Simulation summary

## low-density amorphous InGaZnO4 (5.24 g/cm³), O atom (of a hydroxyl; neighbours Zn at 2.03 Å (which has 4 O), Zn at 2.05 Å (4 O), In at 2.15 Å (5 O); H at 0.969 Å; 0.97 Å from the defect) at an O vacancy holding two H (charge +2; as one H on metal and a hydroxyl; the missing O was bonded to 2 Ga and 1 Zn; nearest metals Ga at 1.8 Å, Zn at 2.0 Å, Ga at 2.7 Å, Zn at 3.1 Å and Zn at 3.6 Å)
r2SCAN meta-GGA results
remark: such values missed their lab check; a learned potential made the glass
¹⁷O quadrupolar coupling constant C_Q: -6.27 MHz
asymmetry parameter of the nuclear quadrupole interaction: 0.48